Task: estimate the HISS result for oxygen vacancy in amorphous In₂O₃ (average over samples, Fermi energy at the conduction band bottom, with respect to ½O₂) (remark: a learned potential made the glass; not checked against measurements).
Answer: ΔEf(min) + ΔEm(long-range) for charge state +2 3.26 eV